Calculated properties

Compound	Symmetry	Case	Theory	Remark	Result
gas-phase reaction AlMe2(NHMe) → AlHMe2 + HN=CH2	-	-	ωB97M-V//PBE0-D3(BJ)	not checked against measurements	reaction enthalpy at 298 K 202.9 kJ/mol; Gibbs energy of reaction at 298 K and 1 bar 157 kJ/mol; Gibbs energy of reaction at 500 K and 1 bar 125 kJ/mol; Gibbs energy of reaction at 700 K and 1 bar 94 kJ/mol
clean AlAs(110)	-	band of the bend of AsH bonded to three Al (the higher in wavenumber of 2 such; one mode per cell) at the reacting site after the step AsH2C(CH3)3(g) → AsHC(CH3)3* + H* (at two bonded surface atoms (bare Al and bare As)), 1.4 nm² per periodic cell	rev-vdW-DF2	not checked against measurements; the product may have lower forms	infrared intensity (per cell, field normal to the surface) 0.0 km/mol
Re	P63/mmc	vacancy-mediated migration of W, substituting for Re, as a complex with a vacant Re site	RPBE on r²SCAN geometries	not checked against measurements	migration barrier (in all three dimensions) 1.61 eV; top of the highest hop in which the guest moves (above the lowest guest-vacancy pair) 1.01 eV; solute-vacancy binding energy (positive if they attract) 0.10 eV
N on Si's site with added H near the interface of HfO2/SiO2 on Si0.75Ge0.25(001) strained to Si	-	2.7 Å into the Si0.75Ge0.25 from interface 1, the upper (001) face of Si0.75Ge0.25 against SiO2	HISS	one site in one model; shallow levels aren't counted	stable charge across the gap of Si0.75Ge0.25 0.00 e
SiO2 glass	-	reaction Si-O + HF → Si-F + H-O of one molecule with one Si-O bond, at a typical Si–O–Si linkage of 128°, breaking bond 1.62 Å, target Si bonded to 4 O, leaving O to 2 Si	rev-vdW-DF2 on r²SCAN+rVV10 geometries	the same calculation in r2SCAN+rVV10 missed its lab check on reaction energies; a learned potential made the glass	reaction energy (from the free gas and the empty glass, negative if favourable) 0.32 eV
CH2C(O)CHC(C)O* → CH2C(O)CHCO* + C* on Co(0001)	-	-	rev-vdW-DF2	not checked against measurements	reaction energy (each species adsorbed separately) 0.25 eV
a-Ga-Zn-O (cation ratio Ga:Zn = 1:5)	-	Zn atom (neighbours O at 1.89, 1.98, 1.99 and 2.14 Å; H at 1.71 Å; nearest metal Zn at 2.77 Å; 1.71 Å from the defect) at interstitial H (charge 0; as H on metal; nearest metals Zn at 1.7 Å, Zn at 1.7 Å, Zn at 2.4 Å, Ga at 3.0 Å and Ga at 3.3 Å)	r2SCAN meta-GGA	a learned potential made the glass; the isotropic part lacks core polarization; this form is never the stable one in HSE06	isotropic ⁶⁷Zn hyperfine coupling -48.3 MHz; principal ⁶⁷Zn hyperfine value (smallest in size) -26.4 MHz; principal ⁶⁷Zn hyperfine value (middle in size) -55.9 MHz; principal ⁶⁷Zn hyperfine value (largest in size) -62.7 MHz
MgAl2O4 glass	-	reaction Mg-O + H2O → Mg-OH + H-O of one molecule with one Mg-O bond, for one 2.27 Å bond chosen for a low-energy transition state, attacked Mg bonded to 5 O, leaving O bonded to 2 Al and 2 Mg at 86°, 89° and 127° to that bond	PBE0-D3(BJ) on r²SCAN+rVV10 geometries	the same calculation in r2SCAN+rVV10 missed its lab check on reaction energies; a learned potential made the glass; other bonds change too; the search is unsure in glasses with a metal	reaction energy (from the free gas and the empty glass, negative if favourable) -0.36 eV